DFT results

Compound, Space group, Theory, Result
Sr2TaO3N, Immm, r2SCAN, nearest-neighbour Ta–O distance 2.00 Å; nearest-neighbour Ta–N distance 2.03 Å; nearest-neighbour Sr–O distance 2.46 Å
δ-AlO(OH), Pmn21, r2SCAN, phonon free energy Fph(50 K) 147 meV per atom; phonon free energy Fph(100 K) 147 meV per atom; phonon free energy Fph(200 K) 145 meV per atom; phonon free energy Fph(298 K) 138 meV per atom; phonon free energy Fph(600 K) 94 meV per atom; phonon free energy Fph(1000 K) -11 meV per atom